| Formula | Symmetry | Case | Theory | Remark | Result |
|---|---|---|---|---|---|
| orthorhombic YLu₃Sc₄In₄O₂ | Amm2 | - | PBEsol | doubtful: it relaxed to a cell whose proportions differ from the given one's by over 8% | density of electronic states g(E) within roughly 0.4 eV on either side of the Fermi level 0.537 states/eV per atom; E_mix (ref. Y₂Sc₂In₂O and Lu₂Sc₂In₂O, both I4/mmm) 1.065 meV atom⁻¹ |
| tetragonal HfPd₆Al | P4/mmm | Sc_{Hf} defect, sublattice concentration 1/4 | HISS | - | density of electronic states g(E) within roughly 0.4 eV on either side of the Fermi level 0.284 states/eV per atom |
| trigonal HfZrNb₂N₄ | P3m1 | neutral Vac_{Hf} defect, calculated in a cell of 32 atoms | PBEsol | - | density of electronic states g(E) within roughly 0.4 eV on either side of the Fermi level 0.322 states/eV per atom |
| Ga4PBi3 | P-43m | - | LDA | - | density of electronic states g(E) within roughly 0.4 eV on either side of the Fermi level 0.106 states/eV per atom |